Computed values

Sr2AlSbO6 (Fm-3m), neutral Sr vacancy, 40-atom cell, from the pure elements | LAK (remark: doubtful: it includes the strain energy of another functional's geometry) | formation energy: 9.3 eV